Calculated properties

A surface Mo atom (bonded to O and 10 Mo, and to Cl of the adsorbate; 1.1 Å below the adsorbate-free surface's top heavy atom; one of 2 alike) beside reacted Si(nPr)Cl3 (split into C3H7Cl2Si (on O) and Cl (on Mo)) on Mo(110) surface with a 1/2 ML (2×1) oxygen overlayer in threefold sites (at a coverage of 0.89/nm²) was studied in PBEsol ΔSCF on r2SCAN+rVV10 geometries (remark: its lab check passed, but had no case like this; other products may be lower), where its core-level Mo 3d5/2 binding energy (from the Fermi level, calibrated to one measured line) equals 228.06 eV and its core-level Mo 3d5/2 binding-energy shift (relative to the substrate's own line) equals 0.16 eV.